Computed values

Calculations on Ti2InSi (P4/mmm) with PET-OMAD-S (machine-learned potential) yield a lowest zone-center optical phonon frequency (negative if imaginary) of 107.9 cm^-1. Calculations on Ba2Ni4In3Ga (P-4m2) with PET-OMat-S (machine-learned potential) yield a lowest zone-center optical phonon frequency (negative if imaginary) of -31.97 cm^-1. With GGA-PBEsol, we obtain for AgAuNiBi (P3m1) a lowest zone-center optical phonon frequency (negative if imaginary) of 39.31 cm^-1. With GGA-PBEsol, we obtain for In3GaP3Sb (Cm) a lowest zone-center optical phonon frequency (negative if imaginary) of 34.71 cm^-1. Calculations on Fe2Cr3O12 (P21/c) (on the lattice of Fe2Se3O12) with r²SCAN yield a lowest zone-center optical phonon frequency (negative if imaginary) of 55.60 cm^-1. Calculations on ZrPo (P63/mmc) with HSE yield a lowest zone-center optical phonon frequency (negative if imaginary) of 78.43 cm^-1. Calculations on TiTaNiGa5 (P4/mmm) with SevenNet-0 (machine-learned potential) yield a lowest zone-center optical phonon frequency (negative if imaginary) of -107.2 cm^-1. With GGA-PBEsol, we obtain for CaYCu2Sn2 (P-3m1) a lowest zone-center optical phonon frequency (negative if imaginary) of -49.67 cm^-1. With MACE-MPA-0+D3(BJ) (machine-learned potential), we obtain for SbGaS2Se (Cmc21) a lowest zone-center optical phonon frequency (negative if imaginary) of 14.40 cm^-1. With SevenNet-l3i5 (machine-learned potential), we obtain for CdRh2Se4 (C2/m) a lowest zone-center optical phonon frequency (negative if imaginary) of 41.73 cm^-1. With MACE-MPA-0 (machine-learned potential), we obtain for MnRhZn6 (Fm-3m) a lowest zone-center optical phonon frequency (negative if imaginary) of 90.54 cm^-1. Calculations on BaScSnF (P4/nmm) with GGA-PBEsol yield a lowest zone-center optical phonon frequency (negative if imaginary) of 55.85 cm^-1. With PET-OMAD-S (machine-learned potential), we obtain for LaOs2Hg2C (P4/mmm) a lowest zone-center optical phonon frequency (negative if imaginary) of -65.40 cm^-1. Calculations on La3Mn2O7 (I4/mmm) with GGA-PBEsol (remark: doubtful) yield a lowest zone-center optical phonon frequency (negative if imaginary) of 54.95 cm^-1. With PET-MAD-S 1.6+D3(BJ) (machine-learned potential), we obtain for ScHSSe (Cmc21) a lowest zone-center optical phonon frequency (negative if imaginary) of 68.91 cm^-1. With LDA+U, we obtain for beta1-K2UF6 (remark: doubtful) a lowest zone-center optical phonon frequency (negative if imaginary) of 76.48 cm^-1. Calculations on CuAl8 (I4/mmm) with HSE yield a lowest zone-center optical phonon frequency (negative if imaginary) of 80.31 cm^-1. With MACE-MPA-0 (machine-learned potential), we obtain for Co3Ni3Ge2Si4 (Pm) a lowest zone-center optical phonon frequency (negative if imaginary) of 103.2 cm^-1. Calculations on Pt2Cu3 (I4/mmm) with r²SCAN yield a lowest zone-center optical phonon frequency (negative if imaginary) of 76.32 cm^-1. With GGA-PBEsol, we obtain for CdTiSeO6 (P-31c) a lowest zone-center optical phonon frequency (negative if imaginary) of 72.15 cm^-1. With PET-OMat-S (machine-learned potential), we obtain for AuZn5 (P-62m) a lowest zone-center optical phonon frequency (negative if imaginary) of 53.00 cm^-1. With PET-OMat-S (machine-learned potential), we obtain for SnGe2SeTe2 (I4/mmm) a lowest zone-center optical phonon frequency (negative if imaginary) of -88.49 cm^-1. Calculations on Ti2FePd9 (P4/mmm) with GGA-PBEsol yield a lowest zone-center optical phonon frequency (negative if imaginary) of 84.80 cm^-1. Calculations on Ti10Mn8FeNi (I4/mmm) with MACE-MPA-0 (machine-learned potential) yield a lowest zone-center optical phonon frequency (negative if imaginary) of 63.86 cm^-1. Experiment gives unstrained La2Si2O7 (phase not stated) a refractive index of 1.752 (at 589 nm, least principal value). With r²SCAN, we obtain for H-type La2Si2O7 (P-1) (-0.8% uniaxial strain along [010]) a lowest zone-center optical phonon frequency (negative if imaginary) of 51.46 cm^-1, an orientationally averaged electronic relative permittivity εr,∞ of 3.466 and a zero-frequency electronic refractive index (directional average) of 1.862. With PET-OMat-S (machine-learned potential), we obtain for RuPt2Ni2Al5 (P4mm) a lowest zone-center optical phonon frequency (negative if imaginary) of 56.36 cm^-1. Calculations on Ba2MgSeO6 (Fm-3m) with MACE-MPA-0 (machine-learned potential) yield a lowest zone-center optical phonon frequency (negative if imaginary) of 127.5 cm^-1. With SevenNet-0 (machine-learned potential), we obtain for TaCuSi (P63/mmc) a lowest zone-center optical phonon frequency (negative if imaginary) of -39.71 cm^-1. With WC, we obtain for AgAu2InSn2 (P-4m2) a lowest zone-center optical phonon frequency (negative if imaginary) of 36.85 cm^-1. With SevenNet-l3i5 (machine-learned potential), we obtain for LaLuAu2O6 (R32) a lowest zone-center optical phonon frequency (negative if imaginary) of -208.2 cm^-1. Calculations on IrMn8 (I4/mmm) with SevenNet-l3i5 (machine-learned potential) (remark: not the ground state) yield a lowest zone-center optical phonon frequency (negative if imaginary) of 126.6 cm^-1. With GGA-PBEsol, we obtain for EuMnAlIn2 (P4/mmm) a lowest zone-center optical phonon frequency (negative if imaginary) of 46.40 cm^-1.